Crystal & Symmetry & Case & Method & Result \\
\hline
TaMnSe5 & P21/m & spins ferromagnetic & rVV10 & net magnetization 0.5 μB per atom \\
SrAgGa$_3$ & I4mm & - & BLYP & theoretical E$_g$ 0.0 eV \\
CaZn$_3$O$_4$ & P1 & P1 ordered phase, 42% dissimilar pairs & PBEsol & D$_{calc}$ 4.776 g/cm³; average nearest-neighbor distance 1.995 Å; unit-cell edge length a 3.373 Å; b lattice parameter 5.768 Å; cell length c 6.293 Å \\
Li$_3$TaSe$_4$ & I-42m & - & r²SCAN & theoretical E$_g$ 2.6 eV \\